Within PBEsol+DMFT, TiVO4 (Pmc21) is found to have a largest long-lived d-shell local moment in the paramagnetic state of 0.962 μ_B and a largest instantaneous d-shell magnetic moment of 1.581 μ_B. Cl_{O} in anti-ThCr2Si2-type La2BiO2 (substitution level 1/10) was studied in HSE (remark: doubtful: the average over energy may be far from the value at the Fermi level itself, and can even change the other way), where its density of states N(E) averaged over approximately EF ± 0.4 eV equals 0.067 states/eV per atom. Within r²SCAN, GaAlNP (Pmc21) is found to have a lattice parameter a of 3.512 Å, a b-axis length of 6.048 Å and a unit-cell parameter c of 5.687 Å. Within r²SCAN, the (10-11) surface of Ba4Zn2In (R-3m) (9.8 Å film) is found to have an average nearest-neighbor distance ⟨dNN⟩ of 3.221 Å, a slab thickness between the outermost nuclei of 8.348 Å and a shortest interatomic distance of 2.457 Å. Within HSE, a neutral In-on-P antisite in In2GaP2As (P-3m1) (24-atom cell, from the pure elements) (remark: doubtful: it includes the strain energy of another functional's geometry) is found to have an E_f of 0.30 eV. Within HSE, a Pt2AuZn3(110) slab (P4/mmm) (6.0 Å thick film) (remark: doubtful: it includes the strain energy of another functional's geometry) is found to have a specific surface energy of 1.40 J/m2. a FeNiCu2(110) slab (P4mm) (5.3 Å thick film) was studied in LDA, where its total magnetic moment per atom equals 0.86 Bohr magnetons per atom. Within MACE-MPA-0 (machine-learned potential), an YScFe2CGe2(010) slab (Cm) (5.8 Å thick film) is found to have a specific surface energy of 1.72 J/m2. a La2NiGa6(311) slab (Fm-3m) (10.6 Å thick film) was studied in HSE, where its density of states N(E) averaged over approximately EF ± 0.2 eV equals 0.305 states/eV per atom. Within HSE12s, an In2AlP3(010) slab (Cmc21) (10.5 Å thick film) is found to have an E_vac − E_CBM of 3.66 eV. Within GGA-PBEsol, Ag_{Cu} in CuNb2O6 (P-1) (substitution level 1/4) (remark: not the ground state) is found to have a substitution energy E_sub of 0.83 eV. Hf3Zr3Al2C2 (Cm) was studied in PET-OMat-S (machine-learned potential), where its K0 equals 132 GPa.